Calculated properties

## β-Si3N4(0001) with 6.0 OH and 6.0 NH per nm², carrying the product of Ru(chd)(CO)3 → Ru(chd)(CO)2* + CO, H2 adsorbed, 1.50 nm² cell
r2SCAN+rVV10 results
remark: the reference surface relaxed to a lower form; the slab has a lower form
closest-contact distance r_min from adsorbate H to surface H: 2.35 Å
net QTAIM (Bader) charge of the adsorbed species: 0.01 e

## Si(100)-(2×1), with one H on each dimer atom, carrying the product of Si-H* + Ru(C6H6)(chd) → Si-Ru(C6H6)(chd·H)*, H2 adsorbed, in-plane cell area 1.18 nm²
r2SCAN+rVV10 results
closest-contact distance r_min from adsorbate H to surface H: 2.52 Å